DFT results

With rev-vdW-DF2, we obtain for the reaction Rh(EtCp)(chd)* + O* → Rh(chd)* + cyclo[C(CH2CH3)(O)CHCHCHCH]* on Rh(211) precovered with 7.9 O per nm² (1.78 nm² cell, chd: 1,3-cyclohexadiene) (remark: the surface itself rearranges; the layer rearranges into a higher form than its reference, and a lower one may exist; DFT didn't follow the whole path) a length of the breaking Rh-C bond in the transition state of 2.28 Å, a r(C···O) of the newly forming bond in the transition structure of 3.00 Å, a transition-state imaginary-mode wavenumber with immobile slab atoms, sign dropped of 80 cm^-1, a total net Bader charge of the adsorbed species in the TS geometry of -0.24 e and a ZPE(TS) − ZPE(reactant state) of -0.01 eV.